Calculated properties

Task: estimate the AM05 result for MgSSeZn [#156].
Answer: calculated band gap 1.85 eV

Task: estimate the DFT (PBE) result for GeSi3 [#156].
Answer: calculated band gap 0.43 eV

Q: What does GW (G₀W₀@LDA) give for rhombohedral CsGeCl3 [R3m] (+0.75% biaxial strain in the (0001) plane)?
A: The calculated band gap is 3.79 eV.

Q: What does DFT (PBE) give for zinc-blende SZn ((001) in-plane biaxial strain of +2.4%)?
A: The calculated band gap is 2.03 eV.
As measured, unstrained SZn (sphalerite, F-43m) has a band gap of 3.6 eV (at Γ).

Task: estimate the DFT (PBE) result for δ-NW [#187] (ε_biax = -1.5% in the (11-20) plane, all other strains zero).
Answer: calculated band gap 0.00 eV

Task: estimate the DFT (PBEsol) result for O3PbZr [#38].
Answer: calculated band gap 2.58 eV

Q: What does DFT (r2SCAN) give for V2WP3 [P-62c]?
A: The calculated band gap is 0.00 eV.

Task: estimate the hybrid DFT (HSE06) result for HfTi3O8 [C2/m].
Answer: calculated band gap 3.41 eV

Q: What does DFT (PBE) give for NiPdPt2Si4 [#6] (at 5 gigapascals)?
A: The calculated band gap is 0.00 eV.

Task: estimate the DFT (PBEsol) result for Ga3O6Y [#146] ((0001) in-plane biaxial strain of -2%).
Answer: calculated band gap 2.76 eV

Q: What does WC give for As2BePb [#160]?
A: The calculated band gap is 0.00 eV.

Task: estimate the hybrid DFT (HSE06) result for MoO6W [#65].
Answer: calculated band gap 1.20 eV

Task: estimate the DFT (r2SCAN) result for AuNaO8Re2 [#82] (at 1.5 gigapascals).
Answer: calculated band gap 1.58 eV

Q: What does PW91 give for a sheet of Ge2N2Te?
A: The calculated band gap is 0.00 eV.

Task: estimate the PBE+D3(BJ) result for AuSSbSe [#160].
Answer: calculated band gap 0.00 eV

Task: estimate the DFT-LDA result for Mo2SeTe3 [#156].
Answer: calculated band gap 0.48 eV